DFT results

We ran r²SCAN on YbPt (No. 62) and found that its intraband plasma frequency is 1.64 eV, its root-mean-square Fermi velocity is 0.90 ×10⁵ m/s, its ρλ is 26.6 ×10⁻¹⁶ Ω m², its minimum plasma frequency is 1.30 eV, its ω_p,max is 1.89 eV and its resistivity × MFP along the best axis is 22.1 ×10⁻¹⁶ Ω m². When GeBSe4 (I41/a) is calculated with r2SCAN+rVV10, the intraband plasma frequency is 3.13 eV, the root-mean-square Fermi velocity is 4.69 ×10⁵ m/s, the ρλ is 24.6 ×10⁻¹⁶ Ω m², the minimum plasma frequency is 0.26 eV, the ω_p,max is 3.83 eV and the resistivity × MFP along the best axis is 16.5 ×10⁻¹⁶ Ω m². We ran r²SCAN on Mg5TaIr6 (No. 71) and found that its intraband plasma frequency is 5.40 eV, its root-mean-square Fermi velocity is 7.15 ×10⁵ m/s, its ρλ is 12.9 ×10⁻¹⁶ Ω m², its minimum plasma frequency is 4.73 eV, its ω_p,max is 5.77 eV and its resistivity × MFP along the best axis is 11.6 ×10⁻¹⁶ Ω m². When Mg8AgSn2 (C2/m) is calculated with r²SCAN, the intraband plasma frequency is 4.41 eV, the root-mean-square Fermi velocity is 7.14 ×10⁵ m/s, the ρλ is 19.6 ×10⁻¹⁶ Ω m², the minimum plasma frequency is 4.37 eV, the ω_p,max is 4.46 eV and the resistivity × MFP along the best axis is 18.8 ×10⁻¹⁶ Ω m². When Hf4Ru5Ga (No. 123) is calculated with r²SCAN, the intraband plasma frequency is 4.04 eV, the root-mean-square Fermi velocity is 7.26 ×10⁵ m/s, the ρλ is 22.9 ×10⁻¹⁶ Ω m², the minimum plasma frequency is 3.12 eV, the ω_p,max is 4.43 eV and the resistivity × MFP along the best axis is 19.5 ×10⁻¹⁶ Ω m². We ran r²SCAN on LaPdPtIn2 (No. 129) and found that its intraband plasma frequency is 4.23 eV, its root-mean-square Fermi velocity is 4.92 ×10⁵ m/s, its ρλ is 14.3 ×10⁻¹⁶ Ω m², its minimum plasma frequency is 2.78 eV, its ω_p,max is 4.79 eV and its resistivity × MFP along the best axis is 11.1 ×10⁻¹⁶ Ω m². We ran r²SCAN on V2IrC (No. 160) and found that its intraband plasma frequency is 4.03 eV, its root-mean-square Fermi velocity is 4.20 ×10⁵ m/s, its ρλ is 15.1 ×10⁻¹⁶ Ω m², its minimum plasma frequency is 2.67 eV, its ω_p,max is 4.56 eV and its resistivity × MFP along the best axis is 12.9 ×10⁻¹⁶ Ω m². When La3Ni2Sn4 (No. 12) is calculated with r²SCAN, the intraband plasma frequency is 2.64 eV, the root-mean-square Fermi velocity is 3.12 ×10⁵ m/s, the ρλ is 24.3 ×10⁻¹⁶ Ω m², the minimum plasma frequency is 1.74 eV, the ω_p,max is 3.23 eV and the resistivity × MFP along the best axis is 17.7 ×10⁻¹⁶ Ω m².